Simulation summary

According to DFT-r2SCAN, rhenium at the hafnium position in monoclinic HfO₂ (total spin moment of 1 μB in the -2 charge state and 0 μB in the -3 charge state, with a metastable structure in the -2 charge state) (remark: one charge is never the lowest (negative U); such energies were too low in their lab check) has a vertical absorption energy for exciting an electron from the defect at charge -3 to the conduction band of 1.37 eV.

At the DFT-r2SCAN level, Ga on Si's site next to interstitial C in diamond cubic Si (space group Fd-3m) (net spin 1 μB at charge 0 and 0 μB at charge -1, in a metastable form at charge -1) (remark: such energies were too low in their lab check) shows a vertical absorption energy for exciting an electron from the defect at charge -1 to the conduction band of 0.07 eV and a vertical emission energy for recombination of a valence band hole with the defect in charge state -1 of 0.71 eV.